First-principles data

Sn_In + H near the interface of amorphous Al2O3 on amorphous In3GaZn2O8, 0.0 Å into the a-Al2O3 from interface 1
functional: HISS
remark: one site in one model; one charge is only metastable; the glass itself may hold the carrier; the same calculation in HSE06 missed its lab check
transition level above valence band of amorphous In3GaZn2O8 (+2/+1): 3.99 eV
transition level above valence band of amorphous In3GaZn2O8 (+2/0): 3.46 eV

vacant O site near the boundary between non-crystalline HfO2 and non-crystalline In3GaZn2O8, d = 1.7 Å from interface 1 into a-In3GaZn2O8, first shell 1 Ga / 2 In / 1 Zn
functional: HSE06
remark: one site in one model; a metastable level; the glass itself may hold the carrier; this method missed its lab check
transition level above valence band of amorphous In3GaZn2O8 (+1/0): 1.43 eV
transition level below conduction band of amorphous In3GaZn2O8 (+1/0): 0.83 eV
transition level above valence band of amorphous HfO2 (+1/0): 1.77 eV
transition level below conduction band of amorphous HfO2 (+1/0): 3.78 eV